## PdNi3Ca3O8 in R-3m
r2SCAN+U results
⟨V_Bader⟩(Ca): 11.0 Å^3
⟨V_Bader⟩(Ni): 9.5 Å^3
⟨V_Bader⟩(Pd): 11.0 Å^3
⟨V_Bader⟩(O): 12.8 Å^3